First-principles data

We ran harmonic transition-state theory on rev-vdW-DF2 on the reaction MoOBr* → MoBr* + O* on Mo(111) (remark: this method missed its lab check on barriers) and found that its log10 of the forward rate constant in s⁻¹ (200 °C) is 5.0, its log10 of the forward rate constant in s⁻¹ (300 °C) is 6.4, its log10 of the forward rate constant in s⁻¹ (400 °C) is 7.4 and its log10 of the backward rate constant in s⁻¹ (300 °C, per site at unit coverages) is 7.1. We ran harmonic transition-state theory on rev-vdW-DF2 on the reaction WBr* → W* + Br* on Si-terminated tetragonal WSi2(112) (remark: this method missed its lab check on barriers) and found that its log10 of the forward rate constant in s⁻¹ (200 °C) is -0.3, its log10 of the forward rate constant in s⁻¹ (300 °C) is 1.9, its log10 of the forward rate constant in s⁻¹ (400 °C) is 3.5 and its log10 of the backward rate constant in s⁻¹ (300 °C, per site at unit coverages) is 10.6. When the reaction cyclo[CH(O)CHCH2CHCHCH]* + O* → cyclo[CH(O)CHCHCHCHCH]* + OH* on Ir(111) is calculated with harmonic transition-state theory on RPBE//rev-vdW-DF2, the log10 of the forward rate constant in s⁻¹ (200 °C, per site at unit coverages) is -2.2, the log10 of the forward rate constant in s⁻¹ (300 °C, per site at unit coverages) is 0.5, the log10 of the forward rate constant in s⁻¹ (400 °C, per site at unit coverages) is 2.5 and the log10 of the backward rate constant in s⁻¹ (300 °C, per site at unit coverages) is 0.2. When the reaction CH3C(CH)CHC(CH)CH3* → CH3C(C)CHC(CH)CH3* + H* on Ru(10-15) is calculated with harmonic transition-state theory on optB88-vdW//rev-vdW-DF2 (remark: the same calculation in rev-vdW-DF2 missed its lab check on barriers), the log10 of the forward rate constant in s⁻¹ (200 °C) is 10.5, the log10 of the forward rate constant in s⁻¹ (300 °C) is 11.0, the log10 of the forward rate constant in s⁻¹ (400 °C) is 11.4 and the log10 of the backward rate constant in s⁻¹ (300 °C, per site at unit coverages) is 4.8. We ran harmonic transition-state theory on r2SCAN+rVV10//rev-vdW-DF2 on the reaction Co(tmeda)Cl2* + Al(C2H5)2* → Co(tmeda)Cl* + Al(C2H5)2Cl* on Al/Co-terminated CoAl(110) (tmeda: tetramethylethylenediamine) (remark: the same calculation in rev-vdW-DF2 missed its lab check on barriers; the energy of spin polarization is rev-vdW-DF2's; may be too high, as its change with spin is borrowed; only an estimate, as no saddle converged; the slab's lower magnetic state isn't used) and found that its log10 of the forward rate constant in s⁻¹ (200 °C, per site at unit coverages) is 8.9, its log10 of the forward rate constant in s⁻¹ (300 °C, per site at unit coverages) is 9.4, its log10 of the forward rate constant in s⁻¹ (400 °C, per site at unit coverages) is 9.8 and its log10 of the backward rate constant in s⁻¹ (300 °C, per site at unit coverages) is 3.6. When loss of one H atom from adsorbed CH3 to the surface, forming CH2* and H*, on Al-terminated CuAl2(001) (θ phase) is calculated with harmonic transition-state theory on RPBE//rev-vdW-DF2, the log10 of the forward rate constant in s⁻¹ (200 °C) is -4.0, the log10 of the forward rate constant in s⁻¹ (300 °C) is -1.2, the log10 of the forward rate constant in s⁻¹ (400 °C) is 0.8 and the log10 of the backward rate constant in s⁻¹ (300 °C, per site at unit coverages) is -0.1. When the ScSi(010) surface reaction cyclo[CH(SiCl3)CHCHCHCH](ad) → cyclo[CH(SiCl2)CHCHCHCH](ad) + Cl(ad) (Sc/Si-terminated, axis convention c < a < b) is calculated with harmonic transition-state theory on r2SCAN+rVV10//rev-vdW-DF2 (remark: the same calculation in rev-vdW-DF2 missed its lab check on barriers), the log10 of the forward rate constant in s⁻¹ (200 °C) is 9.5, the log10 of the forward rate constant in s⁻¹ (300 °C) is 10.0, the log10 of the forward rate constant in s⁻¹ (400 °C) is 10.3 and the log10 of the reaction probability per collision from the gas (300 °C) is 0.0. When SiH2N(CH3)2* → SiHN(CH3)2* + H* on Co/Si-terminated CoSi(100) is calculated with harmonic transition-state theory on RPBE//rev-vdW-DF2, the log10 of the forward rate constant in s⁻¹ (200 °C) is 10.4, the log10 of the forward rate constant in s⁻¹ (300 °C) is 11.0, the log10 of the forward rate constant in s⁻¹ (400 °C) is 11.4 and the log10 of the backward rate constant in s⁻¹ (300 °C, per site at unit coverages) is 12.9.